Calculated properties

Crystal  Symmetry  System  Theory  Remark  Result
MgCuAs  No. 156  neutral As vacancy (VAs) (next to 6 Cu and 1 Mg), 54-atom host supercell  r²SCAN  doubtful: the average over energy may be far from the value at the Fermi level itself, and can even change the other way  electronic density of states near the Fermi level (within about 0.4 eV) 0.130 states/eV per atom
TaRh  Pmma  W substituting for Ta (site 1 of 2), 1 in 12  r²SCAN  -  electronic density of states near the Fermi level (within about 0.4 eV) 0.745 states/eV per atom
MoCrAs3P  No. 8  -  r2SCAN+rVV10  -  electronic density of states near the Fermi level (within about 0.4 eV) 0.364 states/eV per atom; enthalpy of mixing ΔH_mix from the Cm end members MoCrAs4 and MoCrP4 -3.105 meV per atom
Hf2TaSe3Te3  Cm  neutral Te vacancy (next to 2 Hf and 1 Ta), 27-atom cell  HSE06+D3(BJ)  -  electronic density of states near the Fermi level (within about 0.4 eV) 0.333 states/eV per atom
Ti12PtIn3  No. 123  -  LDA  -  electronic density of states near the Fermi level (within about 0.4 eV) 1.439 states/eV per atom
Ba4Cu3Zn  Pmm2  -  GGA-PBEsol  -  electronic density of states near the Fermi level (within about 0.4 eV) 0.768 states/eV per atom
PtPd9Bi2  No. 123  neutral interstitial Bi (Bi(i)), 24-atom host supercell  GGA-PBEsol  -  electronic density of states near the Fermi level (within about 0.4 eV) 0.786 states/eV per atom
TiWPt2Al4  No. 25  -  HSE03  -  electronic density of states near the Fermi level (within about 0.4 eV) 0.409 states/eV per atom
MoSi2-type Ti2Pd  I4/mmm  Pt substituting for Pd, 20% Pt  TASK  -  electronic density of states near the Fermi level (within about 0.4 eV) 0.594 states/eV per atom
TiNbCN  No. 109  -  r2SCAN+SOC  -  electronic density of states near the Fermi level (within about 0.4 eV) 0.331 states/eV per atom
ZrP  R3m  S substituting for P (site 2 of 2), 1 in 14  OFR2  -  electronic density of states near the Fermi level (within about 0.4 eV) 0.333 states/eV per atom
ZrCoPt2  No. 123  -  SOGGA  -  electronic density of states near the Fermi level (within about 0.4 eV) 0.627 states/eV per atom; spin polarization near EF -60.21 %; highest spin magnetic moment among all atomic sites 0.895 Bohr magnetons
Ta3V2C5  No. 12  P at the C position (P(C)) (next to 3 Ta and 3 V), 1/15 substitution  r²SCAN  -  electronic density of states near the Fermi level (within about 0.4 eV) 0.349 states/eV per atom
Pd3S  No. 63  Mo at the Pd position (MoPd) (10-fold site), 1/24 substitution  HSE  -  electronic density of states near the Fermi level (within about 0.4 eV) 0.332 states/eV per atom
SrAu4Sb  No. 216  neutral O interstitial defect (O(i)), 24-atom host supercell  OFR2  -  electronic density of states near the Fermi level (within about 0.4 eV) 0.303 states/eV per atom
SrCa2Zn2  C2/m  Na substituting for Sr, 1 in 5  HSE  -  electronic density of states near the Fermi level (within about 0.4 eV) 0.686 states/eV per atom
SrSc2FeO6  No. 148  neutral Sc vacancy (VSc), 30-atom host supercell  r2SCAN+rVV10  -  electronic density of states near the Fermi level (within about 0.4 eV) 0.030 states/eV per atom; spin polarization near EF -67.01 %; total magnetic moment per cell 9 Bohr magnetons; highest spin magnetic moment among all atomic sites 2.451 Bohr magnetons
Co5Pt2Pd  No. 25  -  BEEF-vdW  -  electronic density of states near the Fermi level (within about 0.4 eV) 1.106 states/eV per atom; spin polarization near EF -60.64 %; highest spin magnetic moment among all atomic sites 1.788 Bohr magnetons
CoNi  No. 166  Cu at the Co position (CuCo), with 12.5% copper  GGA-PBEsol  -  electronic density of states near the Fermi level (within about 0.4 eV) 1.228 states/eV per atom; spin polarization near EF -61.69 %; total magnetic moment per cell 15.94 Bohr magnetons; highest spin magnetic moment among all atomic sites 1.664 Bohr magnetons
Sc2CoAl8  P4/mmm  Nb substituting for Sc, 1 in 8  r2SCAN+SOC  -  electronic density of states near the Fermi level (within about 0.4 eV) 0.313 states/eV per atom
Pt2Si3  P63/mmc  Ni substituting for Si (4-fold site), 1 in 18  r²SCAN  -  electronic density of states near the Fermi level (within about 0.4 eV) 0.289 states/eV per atom
MgMn2Pd5  No. 12  Zn at the Pd position (ZnPd) (next to 2 Mg, 4 Mn and 6 Pd), 1/20 substitution  r²SCAN  -  electronic density of states near the Fermi level (within about 0.4 eV) 0.359 states/eV per atom; spin polarization near EF 0.93 %; total magnetic moment per cell 0.206 Bohr magnetons; highest spin magnetic moment among all atomic sites 4.206 Bohr magnetons
LaPd9In2  No. 123  Cd at the In position (CdIn), 1/4 substitution  TM  -  electronic density of states near the Fermi level (within about 0.4 eV) 0.721 states/eV per atom
BaLaAl2Ge2  No. 164  neutral La vacancy (VLa), 54-atom host supercell  HSE  -  electronic density of states near the Fermi level (within about 0.4 eV) 0.381 states/eV per atom
HfZrTaSi6  No. 3  neutral Hf vacancy (VHf), 36-atom host supercell  r2SCAN+SOC  -  electronic density of states near the Fermi level (within about 0.4 eV) 0.312 states/eV per atom
NaBa2Ta3O9  No. 164  neutral Ta vacancy (VTa) (site 1 of 2), 30-atom host supercell  HSEsol  -  electronic density of states near the Fermi level (within about 0.4 eV) 0.328 states/eV per atom
Zr5Ru  P4/mmm  neutral Zr vacancy (site 1 of 3), 24-atom cell  r2SCAN-L  doubtful: the average over energy may be far from the value at the Fermi level itself, and can even change the other way  electronic density of states near the Fermi level (within about 0.4 eV) 1.141 states/eV per atom
WSi4C5  No. 160  P at the Si position (PSi) (site 4 of 4), 1/16 substitution  r²SCAN  doubtful: the cells may differ in a second way, such as a distortion that only some of them made, so their differences needn't come from the stated change  electronic density of states near the Fermi level (within about 0.4 eV) 0.213 states/eV per atom
Ti3Nb3Al10  No. 65  Zr at the Nb position (ZrNb) (next to 12 Al), 1/6 substitution  HSE  -  electronic density of states near the Fermi level (within about 0.4 eV) 0.375 states/eV per atom
InBi  No. 129  Al at the In position (AlIn), 1/16 substitution  HSE  -  electronic density of states near the Fermi level (within about 0.4 eV) 0.280 states/eV per atom
TiW7  P-4m2  Nb substituting for Ti, 1 in 4  GGA-PBEsol  -  electronic density of states near the Fermi level (within about 0.4 eV) 0.613 states/eV per atom
NiAs-type AlAs  No. 194  Sb at the As position (SbAs), 1/18 substitution  HSE  doubtful  electronic density of states near the Fermi level (within about 0.4 eV) 0.154 states/eV per atom